{"formula": "TaWSe3S", "sg": "No. 6", "case": "(001)-plane biaxial strain: -1.5%", "xc": "rVV10", "remark": "doubtful: the cells may differ in a second way, such as a distortion that only some of them made, so their differences needn't come from the stated change; without LO-TO splitting", "highest Γ-point phonon frequency [cm-1]": 346}
{"formula": "Mg2Co3As", "sg": "No. 166", "xc": "SevenNet-0 (machine-learned potential)", "remark": "without LO-TO splitting", "highest Γ-point phonon frequency [cm-1]": 377}
{"formula": "In2Al5As4Sb3", "sg": "R3m", "xc": "DFT-PBEsol", "Voigt–Reuss–Hill shear modulus [GPa]": 28.82, "Young's modulus (Voigt–Reuss–Hill average) [GPa]": 74.06, "single-crystal elastic constant C11 [GPa]": 99.58, "single-crystal elastic constant C12 [GPa]": 38.36, "single-crystal elastic constant C13 [GPa]": 32.00, "single-crystal elastic constant C33 [GPa]": 112.9}
{"formula": "Al5P4As", "sg": "Imm2", "xc": "DFT-PBEsol", "remark": "doubtful", "effective mass of electrons [m0]": 0.31}